Simulation summary

compound  space group  theory  volume [Å³/atom]
Al2NP  P3m1  DFT (PBE)  15